Computed values

Q: What does DFT-r2SCAN give for Au3 O12 Pd4 Y1 (Im-3, No. 204)?
A: The ε2^inter(3 eV) is 6.6 and the ε2^inter(5 eV) is 4.8.

Q: What does r2SCAN+U+rVV10 give for Cl6 Cr1 K1 Y1 (C2/c, No. 15)?
A: The μ0M is 0.18 T.

Task: estimate the r2SCAN+rVV10 result for Ce1 S6 Sb3 (P2₁/m, No. 11).
Answer: hull distance 10 meV/atom, E_coh per atom 3.96 eV/atom, crystal density 4.59 g cm⁻³ and heat of formation with spin-orbit effects included -0.831 eV/atom

Q: What does DFT-r2SCAN give for Be8 Na6 O11 (P-1, No. 2)?
A: The effective electron mass at 29° to the [10−1] direction is 0.48 m0, the effective electron mass at 4° to the [101] direction is 0.64 m0 and the electron effective mass at 16° from the normal to the ac plane is 0.70 m0.